DFT results

rhombohedral CaHf(BO3)2 (R-3) by r2SCAN -> atomic volume 11.2 Å^3/atom
tetragonal PbO2 (I41/amd) by r2SCAN -> modulus of elasticity in shear 26 GPa, E 72 GPa
La6Pd16Al7 (Fm-3m) by r2SCAN -> bulk modulus B 102 GPa
antiperovskite Sc3InN (Pm-3m) by r2SCAN -> density 4.95 g/cm^3, energy relative to competing phases -113 meV per atom, cohesive energy 5.13 eV atom⁻¹, N(E_F) 0.47 per eV per atom